{"compound": "interstitial H near the interface of amorphous Al2O3 on amorphous InGaZnO4", "system": "5.2 Å into the amorphous Al2O3 from interface 2, bonded to 1 O at charge +1, bonded to 3 Al at charge -1", "method": "r2SCAN", "remark": "one site in one model; one charge is only metastable; the same calculation in HSE06 missed its lab check", "trap energy ET − EV for the +1/0 transition, with respect to the a-InGaZnO4 valence band [eV]": 4.47}
{"compound": "rutile-type TiO2 with 2 substitutional Nd on the Ti sublattice and 1 vacancy on the O sublattice per 16-formula-unit cell", "system": "lowest-energy config. found, stress = 0, SG P1, ideal rutile axes, a ≤ b", "method": "PBEsol", "remark": "the same calculation in PBEsol on the r2SCAN+rVV10 structure missed its lab check; the rutile cell is partly reconstructed; the rutile cell can't hold a distortion that may lower it", "ε∞,aa": 6.03, "b-axis optical permittivity": 6.10, "electronic (ion-clamped) permittivity along c": 6.94}
{"compound": "CH3O on TiN(100) with mixed N/Ti termination", "system": "surface cell area 1.07 nm²", "method": "rev-vdW-DF2", "remark": "the surface itself rearranges; a forced packing, past saturation", "WF at 12.1 per nm² [eV]": 3.13, "mean net charge per adsorbate from Bader analysis, coverage 12.1 per nm² [e]": -0.52}
{"compound": "a-In–Ga–Zn–O with cation ratio In:Ga:Zn = 3:1:1", "system": "In atom (bonded to 5 O at 2.10 to 2.24 Å), quenched structure 4, no defects", "method": "LAK on r2SCAN geometries", "remark": "such values missed their lab check, which had only other elements; a learned potential made the glass", "¹¹⁵In quadrupolar coupling constant C_Q [MHz]": 166}